DFT results

monoclinic Cu₂Ga₂TeSe₃ (space group C2) / strained cells' levels (r²SCAN, without spin-orbit coupling) / electrons' deformation potential: 6.6 eV
orthorhombic inverse perovskite Sr₃SiO / DFT-r2SCAN / bulk modulus: 50 GPa